HSE06 predicts that titanium trialuminide (TiAl3) in P4/mmm, tetragonal has a volume of 16.3 Å³ per atom.

r2SCAN+SOC gives Hf3NbC2N2 in P4/mmm, tetragonal a formation energy of -1.42 eV per atom.